First-principles data

Crystal	Case	Theory	Remark	Thermochemical threshold energy at 0 K [eV]
gas-phase dissociative ionization e⁻ + Fe(CO)3(CNMe) → Fe(CO)3 + CNMe⁺ + 2 e⁻	CNMe: methyl isocyanide	B2GP-PLYP-D3(BJ)//ωB97X-D3(BJ)	not checked against measurements; a ground state's spin is unsure; spin-contaminated	12.72
reaction Hf(SiCl3)Cl3(g) + e⁻ → HfCl3⁺(g) + SiCl3⁻(g) + e⁻	-	B2GP-PLYP-D3(BJ)//ωB97X-D3(BJ)	not checked against measurements	7.79
the gas-phase dissociative electron attachment e⁻ + HfCl(OH)2 → Hf(OH)2 + Cl⁻	-	ωB97M-V//ωB97X-D3(BJ)	not checked against measurements	1.45
gas-phase ion-pair formation e⁻ + Ru(acac)(CO)2 → Ru(CO)2⁺ + acac⁻ + e⁻	acac: acetylacetonato	B2GP-PLYP-D3(BJ)//ωB97X-D3(BJ)	not checked against measurements	9.34
dissociative attachment of a free electron to IrHCl2 (gas phase, products IrHCl⁻ and Cl)	-	B2GP-PLYP-D3(BJ)//ωB97X-D3(BJ)	not checked against measurements	1.07
the gas-phase dissociative ionization e⁻ + MoO2(NH2) → MoO(NH2)⁺ + O + 2 e⁻	-	ωB97M-V//ωB97X-D3(BJ)	not checked against measurements; unsure, as CCSD(T) disagrees	13.97
the gas-phase dissociative ionization e⁻ + Nb(NtBu)F3 → Nb(NtBu)F2 + F⁺ + 2 e⁻	-	PBE0-D3(BJ)//ωB97X-D3(BJ)	not checked against measurements	23.50
gas-phase negative ion formation via e⁻ + HOCO → C(OH) + O⁻	parent molecule: hydroxyformyl radical	r2SCAN-D4//ωB97X-D3(BJ)	not checked against measurements	5.29
gas-phase dissociative electron attachment e⁻ + IrCp(C4H6) → IrCp⁻ + 1,3-C4H6	ligand: butadiene	PBE0-D3(BJ)//ωB97X-D3(BJ)	not checked against measurements	3.69
reaction GaCl2(AsH3)(g) + e⁻ → GaCl2⁻(g) + AsH3(g)	-	CCSD(T)//ωB97X-D3(BJ)	not checked against measurements	-2.77
the gas-phase dissociative ionization e⁻ + Si2H5(NiPr2) → SiH3SiH2N(CH(CH3)2)CHCH3⁺ + CH3 + 2 e⁻	parent molecule: (diisopropylamino)disilane	CCSD(T)//ωB97X-D3(BJ)	not checked against measurements	8.47
dissociative electron capture by GeH(NH2) in the gas phase giving GeH + NH2⁻	-	PBE0-D3(BJ)//ωB97X-D3(BJ)	not checked against measurements	3.15
gas-phase dissociative electron attachment e⁻ + P(vinyl)3 → P(vinyl)2 + C2H3⁻	-	CCSD(T)//ωB97X-D3(BJ)	not checked against measurements	2.50
Br⁻ + WOBr2⁺ ion-pair channel of gas-phase WOBr3 under electron impact	-	r2SCAN-D4//ωB97X-D3(BJ)	not checked against measurements	8.35
gas-phase dissociative ionization e⁻ + Zn(OSiMe3)2 → Zn(OSiMe3)⁺ (rearranged) + OSiMe3 + 2 e⁻	-	ωB97M-V//ωB97X-D3(BJ)	not checked against measurements	10.43
dissociative electron ionisation of isolated Li(OH) (products: Li⁺, OH, 2 e⁻)	-	r2SCAN-D4//ωB97X-D3(BJ)	not checked against measurements	9.56
gas-phase dissociative ionization e⁻ + W(iPr)F5 → W(iPr)F4⁺ + F + 2 e⁻	-	B2GP-PLYP-D3(BJ)//ωB97X-D3(BJ)	not checked against measurements	12.26
gas-phase electron-impact dissociative ionization e + RhO(OH)2 → Rh(OH)2⁺ + O + 2e	-	B2GP-PLYP-D3(BJ)//ωB97X-D3(BJ)	not checked against measurements; a ground state's spin is unsure	13.20
gas-phase dissociative ionization e⁻ + ZnMe(hmds) → Zn(hmds)⁺ + CH3 + 2 e⁻	hmds: bis(trimethylsilyl)amido	B2GP-PLYP-D3(BJ)//ωB97X-D3(BJ)	not checked against measurements	10.54
gas-phase ion-pair formation e⁻ + SiEt(OMe)3 → Si(OMe)3⁺ + C2H5⁻ + e⁻	-	B2GP-PLYP-D3(BJ)//ωB97X-D3(BJ)	not checked against measurements	10.20
gas-phase negative ion formation via e⁻ + ReO2Cl → ReO2 + Cl⁻	-	ωB97M-V//ωB97X-D3(BJ)	not checked against measurements	1.20
the gas-phase ion-pair formation e⁻ + Pd(acac)2 → Pd(acac)⁺ + acac⁻ + e⁻	acac: acetylacetonato	ωB97M-V//ωB97X-D3(BJ)	not checked against measurements	8.26
dissociative attachment of a free electron to GaHFCl (gas phase, products GaHCl⁻ and F)	-	CCSD(T)//ωB97X-D3(BJ)	not checked against measurements	3.54
gas-phase dissociative ionization e⁻ + AlH(NEtMe) → AlH⁺ + NEtMe + 2 e⁻	-	B2GP-PLYP-D3(BJ)//ωB97X-D3(BJ)	not checked against measurements	10.61